DFT results

MgZn2CrN4 (Pmn21) by r2SCAN meta-GGA → lattice vibrational free energy at 50 K 75 meV atom⁻¹, lattice vibrational free energy at 100 K 74 meV atom⁻¹, lattice vibrational free energy at 200 K 66 meV atom⁻¹, lattice vibrational free energy at 298 K 51 meV atom⁻¹, lattice vibrational free energy at 600 K -28 meV atom⁻¹, lattice vibrational free energy at 1000 K -186 meV atom⁻¹
Fr2VCl6 (No. 139) by r2SCAN+U+rVV10 → √⟨u²⟩ per Cartesian component for Fr at 298 K 0.155 Å, √⟨u²⟩ per Cartesian component for V at 298 K 0.141 Å, √⟨u²⟩ per Cartesian component for Cl at 298 K 0.157 Å
L10 FeNi by r2SCAN meta-GGA → average on-site harmonic force constant for iron 157 N/m, average on-site harmonic force constant for nickel 158 N/m
Sr4Hf3O10 (No. 139), Sr 3d core level, reference: strontium, in space group 225 by r2SCAN meta-GGA → EB measured from E_VBM 132.03 eV, ΔBE -2.17 eV, initial-state CLS -3.88 eV, screening contribution to ΔEB 1.70 eV